Computed values

hexagonal aluminum nitride [P6₃mc], wurtzite phase, (0001) biaxial tension, equal in-plane strains, zero stress normal to the plane
functional: r2SCAN
in-plane Cauchy stress (σ_1 + σ_2)/2 under 0.8% biaxial strain: 3.82 GPa
in-plane Cauchy stress (σ_1 + σ_2)/2 under 2% biaxial strain: 9.07 GPa
in-plane Cauchy stress (σ_1 + σ_2)/2 under 4% biaxial strain: 16.6 GPa
in-plane Cauchy stress (σ_1 + σ_2)/2 under 5% biaxial strain: 19.7 GPa
in-plane Cauchy stress (σ_1 + σ_2)/2 under 6% biaxial strain: 22.6 GPa
in-plane Cauchy stress (σ_1 + σ_2)/2 under 7% biaxial strain: 24.7 GPa

SiO2 [P3121], α-quartz structure, in biaxial tension in (11-20), equal strains in the plane, free along its normal
functional: RPBE
in-plane Cauchy stress (σ_1 + σ_2)/2 under 20% biaxial strain: 33.8 GPa
in-plane Cauchy stress (σ_1 + σ_2)/2 under 22% biaxial strain: 35.5 GPa

hexagonal gallium nitride [P6₃mc], wurtzite phase, (0001) biaxial tension, equal in-plane strains, zero stress normal to the plane
functional: PBEsol
in-plane Cauchy stress (σ_1 + σ_2)/2 under 12% biaxial strain: 29.8 GPa
in-plane Cauchy stress (σ_1 + σ_2)/2 under 14% biaxial strain: 30.9 GPa
in-plane Cauchy stress (σ_1 + σ_2)/2 under 14.5% biaxial strain: 30.8 GPa

Al [Fm-3m], in biaxial tension in (100), equal strains in the plane, free along its normal
functional: PBEsol
in-plane Cauchy stress (σ_1 + σ_2)/2 under 9.5% biaxial strain: 6.26 GPa
in-plane Cauchy stress (σ_1 + σ_2)/2 under 10% biaxial strain: 5.89 GPa

Si [Fd-3m], in biaxial tension in (111), equal strains in the plane, free along its normal
functional: RPBE
in-plane Cauchy stress (σ_1 + σ_2)/2 under 24% biaxial strain: 15.5 GPa

cubic carbon [Fd3̄m], under equibiaxial tensile strain in the (111) plane, relaxed along the normal
functional: RPBE
in-plane Cauchy stress (σ_1 + σ_2)/2 under 0.8% biaxial strain: 9.23 GPa
in-plane Cauchy stress (σ_1 + σ_2)/2 under 2% biaxial strain: 21.8 GPa
in-plane Cauchy stress (σ_1 + σ_2)/2 under 4% biaxial strain: 39.6 GPa
in-plane Cauchy stress (σ_1 + σ_2)/2 under 6% biaxial strain: 53.9 GPa
in-plane Cauchy stress (σ_1 + σ_2)/2 under 8% biaxial strain: 65.3 GPa
in-plane Cauchy stress (σ_1 + σ_2)/2 under 10% biaxial strain: 74.0 GPa

orthorhombic titanium disilicide [Fddd], C54 structure, axes b < a < c, in biaxial tension in (001), equal strains in the plane, free along its normal
functional: r2SCAN
in-plane Cauchy stress (σ_1 + σ_2)/2 under 0.8% biaxial strain: 2.66 GPa
in-plane Cauchy stress (σ_1 + σ_2)/2 under 2% biaxial strain: 6.17 GPa
in-plane Cauchy stress (σ_1 + σ_2)/2 under 4% biaxial strain: 10.8 GPa
in-plane Cauchy stress (σ_1 + σ_2)/2 under 6% biaxial strain: 14.2 GPa
in-plane Cauchy stress (σ_1 + σ_2)/2 under 8% biaxial strain: 16.5 GPa
in-plane Cauchy stress (σ_1 + σ_2)/2 under 10% biaxial strain: 18.3 GPa

cubic gallium arsenide [F4̄3m], under equibiaxial tensile strain in the (110) plane, relaxed along the normal
functional: RPBE
in-plane Cauchy stress (σ_1 + σ_2)/2 under 12% biaxial strain: 8.92 GPa
in-plane Cauchy stress (σ_1 + σ_2)/2 under 14% biaxial strain: 9.28 GPa
in-plane Cauchy stress (σ_1 + σ_2)/2 under 16% biaxial strain: 9.39 GPa
in-plane Cauchy stress (σ_1 + σ_2)/2 under 18% biaxial strain: 9.35 GPa
in-plane Cauchy stress (σ_1 + σ_2)/2 under 20% biaxial strain: 9.06 GPa